Relaxed structures from a DFT study of these cases:
- H2 adsorbed on a full inhibitor layer of ethanol (bound by EtOH + OH* → C2H5O* + H2O; 5.7 per nm²) on wurtzite CoO(0001) with 5.7 bridging OH per nm² (a model of cobalt's native oxide)
- the reaction C2H5O* + H2 → EtOH + H* at a full inhibitor layer of ethanol (bound by EtOH + OH* → C2H5O* + H2O; 5.7 per nm²) on wurtzite CoO(0001) with 5.7 bridging OH per nm² (a model of cobalt's native oxide)

They can include metastable forms and reference structures, such as a clean host or a free molecule. Learned potentials proposed many of the starting structures, and made any amorphous part.

A slab (C16Co48H48O56), relaxed in r2SCAN+rVV10 with the first 40 atoms held:
168
Lattice="12.7368 0 0 -6.3684 11.0304 0 0 0 27.5" pbc="T T F"
H 1.754 0.906 6
H 8.122 0.905 6.001
H 0.161 3.662 6
H 6.529 3.664 6.001
H -1.429 6.42 6.001
H 4.937 6.42 6
H -3.023 9.176 6.001
H 3.343 9.177 6.001
O 1.616 0.841 6.953
O 7.983 0.842 6.953
O 4.662 0.851 7.036
O 11.029 0.853 7.035
O 0.023 3.599 6.952
O 3.07 3.609 7.035
O 6.391 3.6 6.953
O 9.437 3.61 7.036
O -1.568 6.356 6.953
O 1.477 6.366 7.035
O 4.799 6.357 6.953
O 7.845 6.368 7.035
O -3.161 9.113 6.953
O -0.115 9.124 7.035
O 3.206 9.114 6.953
O 6.253 9.125 7.036
Co -0.131 1.685 7.573
Co 6.237 1.686 7.574
Co -1.722 4.443 7.574
Co 4.645 4.444 7.574
Co -3.314 7.199 7.574
Co 3.053 7.201 7.574
Co -4.906 9.958 7.574
Co 1.461 9.959 7.574
Co 3.227 1.888 7.74
Co 9.595 1.89 7.74
Co 1.635 4.645 7.739
Co 8.002 4.647 7.74
Co 0.044 7.403 7.741
Co 6.411 7.405 7.739
Co -1.549 10.16 7.74
Co 4.818 10.162 7.739
O 6.298 1.811 9.515
O -0.09 1.891 9.522
O -1.626 4.568 9.537
O 4.795 4.613 9.498
O 3.098 7.307 9.532
O -3.184 7.363 9.501
O 1.511 10.123 9.542
O -4.866 10.154 9.528
O 3.128 1.8 9.684
O 9.524 1.87 9.691
O 1.594 4.604 9.701
O 7.986 4.631 9.693
O 0.036 7.356 9.722
O 6.363 7.398 9.684
O -1.552 10.078 9.691
O 4.748 10.07 9.674
Co 6.359 3.662 10.122
Co -3.25 9.218 10.095
Co 3.099 9.157 10.14
Co 1.453 0.949 10.226
Co 7.907 0.925 10.188
Co 3.221 3.678 10.242
Co -1.61 6.41 10.188
Co 4.731 6.452 10.15
Co 4.723 0.888 10.302
Co 11.118 0.904 10.283
Co -0.045 3.698 10.281
Co 7.978 6.503 10.305
Co 9.568 3.706 10.411
Co 6.35 9.224 10.405
Co 1.586 6.419 10.472
Co 0.004 9.176 10.463
O -3.295 9.202 12.003
O 6.483 3.501 12.073
O -1.686 6.332 12.096
O 4.753 6.386 12.072
O 3.053 9.091 12.067
O 11.081 0.75 12.206
O 1.361 1.043 12.178
O 7.957 1.014 12.163
O 3.44 3.64 12.16
O 0.089 3.713 12.222
O 4.632 0.815 12.318
O 7.928 6.559 12.264
O 9.5 3.719 12.38
O 6.352 9.214 12.376
Co 6.242 1.68 12.457
O 1.584 6.336 12.481
O 0.006 9.173 12.455
Co 5.006 4.605 12.691
Co -3.155 7.42 12.712
Co -4.779 10.228 12.706
Co 7.896 4.681 12.75
Co 3.213 7.319 12.794
Co 1.623 10.18 12.751
Co -0.234 1.914 12.854
Co 1.791 4.397 12.917
Co 2.994 1.82 12.963
Co 9.58 1.795 13.037
Co 6.257 7.341 13.029
Co 4.591 9.995 13.007
Co -1.521 4.609 13.053
Co -0.176 7.23 13.117
Co -1.801 10.019 13.072
O 6.369 5.368 14.054
O 4.596 8.149 14.113
O -1.938 8.247 14.08
O -3.494 10.93 14.135
O 2.979 10.932 14.144
O 11.125 2.636 14.17
O 2.277 3.047 14.426
O -0.573 5.747 14.413
H 4.003 4.115 14.896
H 6.887 0.574 15.03
H 6.761 10.324 15.111
H 1.345 5.675 15.158
H 4.061 2.393 15.258
C 3.391 3.273 15.273
H 7.998 1.902 15.375
H 0.413 4.207 15.364
C 6.545 5.054 15.424
H 8.708 5.099 15.382
C 0.337 5.298 15.395
C -1.982 8.219 15.492
C 4.591 8.154 15.533
H -4.851 9.012 15.464
C -3.952 10.988 15.476
C 2.533 10.965 15.487
C 10.993 2.732 15.581
H 6.484 3.963 15.561
C 7.727 0.88 15.663
H 2.091 0.98 15.698
H 3.562 6.277 15.726
H 2.498 7.688 15.735
H 0.095 8.767 15.703
C -5.114 10.042 15.725
H 7.957 6.646 15.792
H -1.871 7.184 15.822
H -2.954 8.578 15.844
H 2.235 9.956 15.807
H -1.028 10.132 15.767
H 9.978 2.435 15.877
H -1.633 3.779 15.882
C 7.88 5.563 15.932
H 5.554 7.775 15.906
H 4.499 9.185 15.899
H 0.279 2.14 15.981
H 5.727 5.492 16.013
H 9.723 0.246 16.145
H 11.844 0.817 16.062
C 3.464 7.307 16.08
C -0.886 9.09 16.07
H -3.128 10.755 16.164
C -0.731 1.87 16.299
H 7.384 0.898 16.701
C 3.006 3.55 16.715
H 2.439 4.475 16.802
C -0.028 5.739 16.806
H -5.427 10.064 16.774
H 0.085 6.815 16.936
H 8.011 5.342 16.994
H -1.062 5.474 17.041
H 2.401 2.736 17.118
H 3.46 7.297 17.174
H -0.877 9.053 17.163
H 3.907 3.646 17.328
H -0.804 1.994 17.384
H 0.616 5.243 17.536

A slab (C16Co48H50O56), relaxed in r2SCAN+rVV10 with the first 40 atoms held:
170
Lattice="12.7368 0 0 -6.3684 11.0304 0 0 0 27.5" pbc="T T F"
H 1.754 0.906 6
H 8.122 0.905 6.001
H 0.161 3.662 6
H 6.529 3.664 6.001
H -1.429 6.42 6.001
H 4.937 6.42 6
H -3.023 9.176 6.001
H 3.343 9.177 6.001
O 1.616 0.841 6.953
O 7.983 0.842 6.953
O 4.662 0.851 7.036
O 11.029 0.853 7.035
O 0.023 3.599 6.952
O 3.07 3.609 7.035
O 6.391 3.6 6.953
O 9.437 3.61 7.036
O -1.568 6.356 6.953
O 1.477 6.366 7.035
O 4.799 6.357 6.953
O 7.845 6.368 7.035
O -3.161 9.113 6.953
O -0.115 9.124 7.035
O 3.206 9.114 6.953
O 6.253 9.125 7.036
Co -0.131 1.685 7.573
Co 6.237 1.686 7.574
Co -1.722 4.443 7.574
Co 4.645 4.444 7.574
Co -3.314 7.199 7.574
Co 3.053 7.201 7.574
Co -4.906 9.958 7.574
Co 1.461 9.959 7.574
Co 3.227 1.888 7.74
Co 9.595 1.89 7.74
Co 1.635 4.645 7.739
Co 8.002 4.647 7.74
Co 0.044 7.403 7.741
Co 6.411 7.405 7.739
Co -1.549 10.16 7.74
Co 4.818 10.162 7.739
O 6.297 1.81 9.521
O -0.081 1.887 9.52
O -1.634 4.569 9.537
O 4.799 4.605 9.499
O 3.097 7.308 9.528
O -3.185 7.362 9.499
O 1.507 10.131 9.543
O -4.862 10.162 9.526
O 3.139 1.798 9.687
O 9.52 1.874 9.693
O 1.604 4.6 9.701
O 7.983 4.628 9.697
O 0.033 7.359 9.722
O 6.367 7.396 9.682
O -1.549 10.085 9.692
O 4.741 10.074 9.669
Co 6.361 3.658 10.14
Co 4.732 6.449 10.133
Co -3.247 9.217 10.087
Co 3.094 9.159 10.13
Co 7.906 0.93 10.201
Co 1.463 0.956 10.236
Co -1.613 6.412 10.191
Co 4.727 0.887 10.324
Co 11.119 0.91 10.276
Co -0.047 3.701 10.261
Co 3.229 3.672 10.253
Co 7.98 6.5 10.309
Co 9.564 3.706 10.424
Co 6.347 9.228 10.385
Co 1.584 6.42 10.463
Co 0.003 9.18 10.464
O -3.283 9.193 11.993
O 6.479 3.511 12.097
O -1.692 6.332 12.098
O 4.737 6.381 12.051
O 3.045 9.08 12.055
O 11.086 0.755 12.196
O 7.963 1.017 12.183
O 1.394 1.069 12.19
O 3.446 3.623 12.176
O 0.071 3.712 12.2
O 4.642 0.808 12.348
O 7.928 6.567 12.266
O 9.494 3.718 12.396
O 6.347 9.221 12.35
Co 6.248 1.685 12.476
O 1.577 6.329 12.469
O 0.008 9.175 12.457
Co 4.994 4.616 12.704
Co -3.155 7.423 12.733
Co -4.773 10.234 12.653
Co -0.223 1.909 12.844
Co 7.892 4.696 12.772
Co 3.206 7.313 12.787
Co 1.629 10.177 12.751
Co 1.775 4.381 12.869
Co 3.03 1.821 13.03
Co 6.24 7.354 13.005
Co 4.587 9.99 12.982
Co 9.592 1.794 13.052
Co -1.522 4.605 13.05
Co -0.18 7.23 13.104
Co -1.801 10.004 13.085
O 6.339 5.449 14.046
O 4.588 8.131 14.107
O -1.936 8.247 14.109
O -3.524 10.872 14.132
O 3.024 10.904 14.132
O 11.149 2.636 14.175
O 2.248 3.043 14.432
O -0.574 5.752 14.413
H 3.966 4.121 14.864
H 1.392 5.662 14.992
H 6.732 9.947 14.988
H 6.981 0.472 15.1
H -2.874 5.634 15.176
H -4.748 8.731 15.238
H 0.453 4.213 15.315
C 0.404 5.306 15.326
H 9.127 5.734 15.269
H 6.35 3.166 15.39
C 3.148 3.572 15.377
H 7.99 3.836 15.395
C -4.059 10.786 15.44
H 8.101 1.757 15.541
C 6.433 5.307 15.451
C -1.893 8.244 15.523
C 4.561 8.154 15.527
C 2.628 10.842 15.49
C 11.065 2.671 15.593
H 0.125 8.998 15.605
C -5.116 9.704 15.582
H 1.855 0.716 15.698
H 4.287 1.759 15.717
H 2.447 7.749 15.675
H -1.121 10.249 15.73
C 7.823 0.726 15.752
C 6.983 3.95 15.811
H 3.469 6.317 15.766
H 2.359 9.813 15.755
H 12.02 0.771 15.918
H 0.382 2.159 15.933
H 10.07 2.335 15.913
H -1.573 3.708 15.935
H 5.447 5.445 15.91
H 7.085 6.098 15.853
H -1.651 7.238 15.863
H 5.497 7.741 15.921
H -2.876 8.498 15.932
H 4.511 9.19 15.878
H 2.63 4.312 16.002
C -0.86 9.227 16.026
H 9.836 0.1 16.137
C 3.392 7.363 16.069
C -0.608 1.811 16.237
H -3.253 10.614 16.165
C 3.769 2.532 16.292
H -5.431 9.604 16.626
H 7.485 0.665 16.79
C 0.19 5.785 16.754
H 0.277 6.869 16.835
H 3.009 2.049 16.907
H 7.045 3.804 16.893
H 4.491 3.012 16.957
H -0.794 5.489 17.126
H -0.784 9.203 17.117
H 3.352 7.405 17.161
H -0.677 1.847 17.329
H 0.945 5.337 17.407

A slab (C16Co48H50O56), relaxed in r2SCAN+rVV10 with the first 40 atoms held:
170
Lattice="12.7368 0 0 -6.3684 11.0304 0 0 0 27.5" pbc="T T F"
H 1.754 0.906 6
H 8.122 0.905 6.001
H 0.161 3.662 6
H 6.529 3.664 6.001
H -1.429 6.42 6.001
H 4.937 6.42 6
H -3.023 9.176 6.001
H 3.343 9.177 6.001
O 1.616 0.841 6.953
O 7.983 0.842 6.953
O 4.662 0.851 7.036
O 11.029 0.853 7.035
O 0.023 3.599 6.952
O 3.07 3.609 7.035
O 6.391 3.6 6.953
O 9.437 3.61 7.036
O -1.568 6.356 6.953
O 1.477 6.366 7.035
O 4.799 6.357 6.953
O 7.845 6.368 7.035
O -3.161 9.113 6.953
O -0.115 9.124 7.035
O 3.206 9.114 6.953
O 6.253 9.125 7.036
Co -0.131 1.685 7.573
Co 6.237 1.686 7.574
Co -1.722 4.443 7.574
Co 4.645 4.444 7.574
Co -3.314 7.199 7.574
Co 3.053 7.201 7.574
Co -4.906 9.958 7.574
Co 1.461 9.959 7.574
Co 3.227 1.888 7.74
Co 9.595 1.89 7.74
Co 1.635 4.645 7.739
Co 8.002 4.647 7.74
Co 0.044 7.403 7.741
Co 6.411 7.405 7.739
Co -1.549 10.16 7.74
Co 4.818 10.162 7.739
O 6.299 1.788 9.541
O -0.081 1.873 9.522
O -1.627 4.583 9.52
O 4.822 4.608 9.501
O 3.097 7.342 9.549
O -3.203 7.376 9.506
O 1.49 10.122 9.537
O -4.86 10.169 9.518
O 3.17 1.792 9.687
O 9.564 1.88 9.68
O 1.595 4.609 9.697
O 7.944 4.612 9.696
O 0.035 7.351 9.703
O 6.361 7.37 9.677
O 4.721 10.031 9.683
O -1.574 10.111 9.69
Co 4.719 6.446 10.148
Co -3.252 9.235 10.109
Co 7.924 0.927 10.177
Co 1.489 0.963 10.216
Co 6.347 3.613 10.206
Co -0.052 3.698 10.237
Co 3.233 3.675 10.211
Co -1.613 6.424 10.159
Co 3.047 9.18 10.212
Co 11.129 0.875 10.258
Co 7.972 6.481 10.308
Co 6.369 9.204 10.345
Co 4.751 0.898 10.425
Co 9.557 3.728 10.37
Co -0.029 9.177 10.431
Co 1.582 6.432 10.458
O -3.328 9.278 12.023
O 8.166 1.003 12.096
O 3.427 3.668 12.131
O -1.656 6.342 12.063
O 4.72 6.425 12.077
O 11.126 0.656 12.211
O 1.41 1.101 12.161
O 6.456 3.434 12.164
O 0.042 3.705 12.175
O 2.906 9.199 12.181
O 9.511 3.812 12.341
O 7.945 6.557 12.271
O 6.416 9.172 12.318
O 4.71 0.863 12.399
O -0.1 9.105 12.393
O 1.563 6.356 12.471
Co -3.116 7.455 12.593
Co 4.996 4.616 12.655
Co 6.456 1.628 12.837
Co -0.192 1.916 12.821
Co 9.72 1.897 12.763
Co 1.741 4.416 12.828
Co 7.852 4.681 12.768
Co 3.17 7.356 12.772
Co 4.655 9.857 12.775
Co 1.399 10.23 12.835
Co -4.806 10.301 12.752
Co 3.079 1.867 12.985
Co -1.523 4.634 13.033
Co 6.264 7.323 13.039
Co -1.842 10.026 13.114
Co -0.195 7.232 13.151
O 11.135 2.543 14.122
O 6.319 5.415 14.051
O -1.927 8.221 14.099
O 4.553 8.215 14.096
O -3.61 10.985 14.191
O 7.076 0.405 14.277
O 2.212 3.161 14.366
O -0.595 5.702 14.397
H 4.193 3.478 14.908
H 8.658 3.431 15.022
H -1.065 10.676 15.047
H 8.169 2.879 15.149
H 3.145 4.878 15.071
H 11.062 0.082 15.193
C 3.17 3.779 15.204
H -3.635 8.037 15.228
H 6.815 10.108 15.21
H 0.386 4.156 15.331
C -2.557 7.846 15.312
H 2.128 7.916 15.292
H 2.597 9.626 15.298
C 6.3 0.001 15.376
H 9.486 0.856 15.429
H 1.747 1.246 15.426
C 6.241 5.197 15.449
H -2.426 6.766 15.436
C 2.227 0.262 15.47
C 11.161 2.211 15.501
C 0.148 5.211 15.493
H 1.112 5.743 15.546
C 4.254 8.251 15.484
H 6.391 4.131 15.663
C 2.813 8.649 15.738
C 10.531 0.858 15.755
H 5.233 5.448 15.8
H 5.587 1.969 15.877
H -0.538 2.224 15.862
H 8.274 5.773 15.864
H 4.436 7.259 15.916
H 0.411 10.177 15.87
H 7.099 7.089 16.007
H 4.93 8.952 15.99
C -5.155 10.281 15.975
H 10.617 2.978 16.065
H 3.053 0.348 16.192
C 7.263 6.023 16.194
H -4.705 9.321 16.224
C 6.097 1.132 16.363
C -2.019 8.564 16.532
H -2.255 9.627 16.506
H -0.934 8.455 16.593
H 7.057 1.485 16.747
C 2.975 3.471 16.679
H 10.566 0.593 16.816
H -1.583 4.949 16.756
C -0.578 5.372 16.818
H 2.604 8.698 16.81
H 3.127 2.413 16.887
H -5.656 10.665 16.869
H 1.966 3.742 16.995
H -0.667 6.417 17.109
H 5.485 0.808 17.209
H 3.69 4.042 17.279
H 7.197 5.851 17.271
H -2.458 8.139 17.439
H -0.039 4.845 17.61

A slab (C16Co48H48O56), relaxed in r2SCAN+rVV10 with the first 40 atoms held:
168
Lattice="12.7368 0 0 -6.3684 11.0304 0 0 0 27.5" pbc="T T F"
H 1.754 0.906 6
H 8.122 0.905 6.001
H 0.161 3.662 6
H 6.529 3.664 6.001
H -1.429 6.42 6.001
H 4.937 6.42 6
H -3.023 9.176 6.001
H 3.343 9.177 6.001
O 1.616 0.841 6.953
O 7.983 0.842 6.953
O 4.662 0.851 7.036
O 11.029 0.853 7.035
O 0.023 3.599 6.952
O 3.07 3.609 7.035
O 6.391 3.6 6.953
O 9.437 3.61 7.036
O -1.568 6.356 6.953
O 1.477 6.366 7.035
O 4.799 6.357 6.953
O 7.845 6.368 7.035
O -3.161 9.113 6.953
O -0.115 9.124 7.035
O 3.206 9.114 6.953
O 6.253 9.125 7.036
Co -0.131 1.685 7.573
Co 6.237 1.686 7.574
Co -1.722 4.443 7.574
Co 4.645 4.444 7.574
Co -3.314 7.199 7.574
Co 3.053 7.201 7.574
Co -4.906 9.958 7.574
Co 1.461 9.959 7.574
Co 3.227 1.888 7.74
Co 9.595 1.89 7.74
Co 1.635 4.645 7.739
Co 8.002 4.647 7.74
Co 0.044 7.403 7.741
Co 6.411 7.405 7.739
Co -1.549 10.16 7.74
Co 4.818 10.162 7.739
O 6.297 1.809 9.515
O -0.088 1.886 9.521
O -1.632 4.572 9.535
O 4.798 4.616 9.498
O 3.101 7.313 9.531
O -3.185 7.361 9.502
O 1.512 10.125 9.543
O -4.865 10.155 9.529
O 3.129 1.796 9.683
O 9.529 1.873 9.692
O 1.597 4.605 9.698
O 7.987 4.63 9.695
O 0.033 7.358 9.722
O 6.368 7.395 9.685
O -1.551 10.078 9.692
O 4.746 10.069 9.675
Co 6.36 3.661 10.123
Co -3.249 9.216 10.094
Co 3.097 9.16 10.149
Co 7.91 0.929 10.186
Co 1.455 0.951 10.232
Co 3.224 3.675 10.235
Co -1.611 6.411 10.194
Co 4.732 6.456 10.151
Co 4.723 0.887 10.305
Co 11.12 0.903 10.285
Co -0.048 3.699 10.263
Co 7.981 6.501 10.313
Co 9.568 3.708 10.417
Co 6.35 9.222 10.403
Co 1.587 6.424 10.465
Co 0.006 9.178 10.464
O -3.293 9.193 12.003
O 6.49 3.499 12.073
O -1.681 6.334 12.104
O 4.747 6.393 12.072
O 3.043 9.094 12.078
O 11.088 0.747 12.21
O 7.967 1.02 12.159
O 1.375 1.054 12.186
O 3.452 3.628 12.153
O 0.072 3.711 12.199
O 4.64 0.81 12.32
O 7.928 6.557 12.273
O 9.509 3.722 12.388
O 6.351 9.211 12.375
Co 6.249 1.676 12.452
O 1.589 6.332 12.469
O 0.008 9.177 12.456
Co 5.009 4.609 12.68
Co -3.154 7.414 12.723
Co -4.775 10.232 12.688
Co 7.901 4.679 12.758
Co 3.21 7.322 12.808
Co 1.619 10.192 12.763
Co -0.229 1.911 12.851
Co 1.78 4.38 12.861
Co 3.017 1.821 12.99
Co 9.592 1.8 13.043
Co 6.252 7.339 13.036
Co 4.591 9.987 12.996
Co -1.51 4.617 13.068
Co -0.168 7.234 13.113
Co -1.799 10.012 13.071
O 6.362 5.368 14.045
O 4.593 8.132 14.133
O -1.933 8.244 14.085
O -3.491 10.923 14.127
O 11.15 2.657 14.172
O 2.974 10.949 14.152
O 2.279 3.067 14.414
O -0.531 5.758 14.418
H 4.302 3.026 14.923
H 6.898 0.665 15.044
H 3.54 4.604 15.017
H 1.423 5.693 15.067
H 6.752 10.262 15.066
C 3.357 3.531 15.207
H 8.037 1.984 15.332
H 0.486 4.243 15.375
C 6.494 5.099 15.429
H 8.656 5.158 15.442
C 0.425 5.334 15.369
H -4.834 8.966 15.394
C 8.908 0.003 15.498
C -1.952 8.234 15.499
C 4.572 8.242 15.549
C -3.977 10.958 15.459
C 11.045 2.766 15.586
H 6.433 4.014 15.599
H 2.037 0.94 15.678
C 7.753 0.975 15.655
H 2.457 7.865 15.709
H 0.106 8.867 15.65
C -5.12 9.983 15.678
H -1.068 10.186 15.74
H 7.888 6.707 15.803
H -1.798 7.209 15.841
H 4.538 9.302 15.834
H 10.032 2.483 15.903
H -1.564 3.815 15.875
H -2.93 8.563 15.864
H 2.225 10.043 15.853
H 0.334 2.171 15.963
H 5.657 5.555 15.976
C 7.812 5.628 15.962
H 3.462 6.439 15.98
H 5.507 7.839 15.964
C -0.876 9.152 16.043
H 9.742 0.319 16.138
H 11.899 0.848 16.056
C 3.392 7.515 16.157
H -3.161 10.741 16.162
C -0.672 1.902 16.292
H 7.424 1.032 16.697
C 3.133 3.329 16.695
H -5.44 9.974 16.725
C 0.145 5.836 16.777
H 0.206 6.922 16.837
H 3.103 2.269 16.949
H 2.19 3.781 17.005
H 7.916 5.427 17.031
H -0.848 5.528 17.114
H -0.835 9.122 17.136
H 3.339 7.683 17.236
H 3.944 3.793 17.264
H -0.733 2.026 17.377
H 0.881 5.425 17.473

A slab (C16Co48H48O56), relaxed in r2SCAN+rVV10 with the first 40 atoms held:
168
Lattice="12.7368 0 0 -6.3684 11.0304 0 0 0 27.5" pbc="T T F"
H 1.754 0.906 6
H 8.122 0.905 6.001
H 0.161 3.662 6
H 6.529 3.664 6.001
H -1.429 6.42 6.001
H 4.937 6.42 6
H -3.023 9.176 6.001
H 3.343 9.177 6.001
O 1.616 0.841 6.953
O 7.983 0.842 6.953
O 4.662 0.851 7.036
O 11.029 0.853 7.035
O 0.023 3.599 6.952
O 3.07 3.609 7.035
O 6.391 3.6 6.953
O 9.437 3.61 7.036
O -1.568 6.356 6.953
O 1.477 6.366 7.035
O 4.799 6.357 6.953
O 7.845 6.368 7.035
O -3.161 9.113 6.953
O -0.115 9.124 7.035
O 3.206 9.114 6.953
O 6.253 9.125 7.036
Co -0.131 1.685 7.573
Co 6.237 1.686 7.574
Co -1.722 4.443 7.574
Co 4.645 4.444 7.574
Co -3.314 7.199 7.574
Co 3.053 7.201 7.574
Co -4.906 9.958 7.574
Co 1.461 9.959 7.574
Co 3.227 1.888 7.74
Co 9.595 1.89 7.74
Co 1.635 4.645 7.739
Co 8.002 4.647 7.74
Co 0.044 7.403 7.741
Co 6.411 7.405 7.739
Co -1.549 10.16 7.74
Co 4.818 10.162 7.739
O 6.296 1.806 9.517
O -0.083 1.887 9.522
O -1.63 4.57 9.534
O 4.797 4.613 9.499
O 3.102 7.31 9.531
O -3.185 7.364 9.499
O 1.508 10.124 9.543
O -4.866 10.162 9.528
O 3.136 1.798 9.686
O 9.525 1.87 9.692
O 1.601 4.602 9.7
O 7.985 4.628 9.693
O 0.034 7.358 9.722
O 6.362 7.398 9.683
O -1.551 10.08 9.692
O 4.742 10.072 9.673
Co 6.359 3.658 10.122
Co -3.251 9.219 10.09
Co 3.096 9.159 10.143
Co 7.908 0.925 10.191
Co 1.461 0.956 10.239
Co 3.228 3.674 10.248
Co -1.613 6.412 10.186
Co 4.733 6.451 10.153
Co 4.724 0.884 10.317
Co 11.121 0.906 10.283
Co -0.046 3.7 10.265
Co 7.978 6.502 10.302
Co 9.567 3.705 10.413
Co 6.347 9.228 10.397
Co 1.587 6.421 10.463
Co 0.002 9.178 10.467
O -3.292 9.194 11.997
O 6.486 3.497 12.072
O -1.692 6.336 12.094
O 4.753 6.382 12.074
O 3.046 9.091 12.07
O 11.092 0.754 12.206
O 7.964 1.015 12.166
O 1.394 1.077 12.194
O 3.451 3.634 12.169
O 0.072 3.719 12.203
O 4.639 0.805 12.339
O 7.923 6.563 12.258
O 9.503 3.717 12.383
O 6.351 9.222 12.366
Co 6.248 1.676 12.461
O 1.584 6.335 12.469
O 0.002 9.175 12.461
Co 5.014 4.602 12.701
Co 7.9 4.683 12.742
Co -3.161 7.416 12.721
Co -4.773 10.243 12.667
Co 3.213 7.318 12.792
Co 1.62 10.183 12.759
Co -0.223 1.918 12.852
Co 1.777 4.387 12.87
Co 3.036 1.833 13.022
Co 9.59 1.796 13.043
Co 6.255 7.346 13.025
Co 4.591 9.994 12.997
Co -1.524 4.617 13.056
Co -0.18 7.234 13.105
Co -1.81 10.007 13.088
O 6.381 5.372 14.046
O 4.596 8.141 14.113
O -1.954 8.241 14.095
O -3.518 10.897 14.136
O 2.988 10.938 14.145
O 11.144 2.65 14.172
O 2.273 3.06 14.433
O -0.57 5.762 14.409
H 3.884 4.302 14.852
H 1.391 5.692 15.014
H 6.7 10.135 15.015
H 6.914 0.593 15.064
H 0.468 4.227 15.305
C 0.403 5.319 15.329
H -4.846 8.86 15.279
H 4.532 1.925 15.448
H 8.031 1.927 15.372
C 3.175 3.615 15.363
C 6.565 5.04 15.412
H 8.726 5.139 15.369
C -4.047 10.871 15.449
H 6.532 3.947 15.526
C -1.967 8.207 15.509
C 4.581 8.176 15.533
C 2.566 10.988 15.495
C 11.04 2.747 15.586
C -5.162 9.854 15.612
H 1.925 0.832 15.69
C 7.764 0.908 15.678
H 2.468 7.789 15.702
H 0.082 8.863 15.669
H 3.483 6.347 15.809
H 7.94 6.656 15.827
H -1.798 7.178 15.833
H 2.27 9.986 15.834
H -1.108 10.168 15.785
H 10.034 2.441 15.903
H -1.589 3.796 15.883
C 7.888 5.569 15.931
H 5.521 7.759 15.921
H -2.949 8.515 15.883
H 4.538 9.218 15.875
H 11.953 0.846 16.017
H 0.344 2.21 15.983
H 5.735 5.448 16.007
H 9.769 0.275 16.134
C 3.989 2.589 16.132
H 2.621 4.233 16.084
C 3.412 7.399 16.096
C -0.903 9.13 16.067
H -3.247 10.663 16.171
C -0.659 1.898 16.286
H 7.438 0.94 16.721
H -5.48 9.784 16.658
H 3.353 1.974 16.768
H 4.718 3.096 16.768
C 0.16 5.777 16.759
H 0.226 6.861 16.852
H 8.024 5.317 16.987
H -0.824 5.46 17.113
H 3.38 7.459 17.187
H -0.861 9.078 17.159
H -0.744 1.988 17.373
H 0.914 5.337 17.418
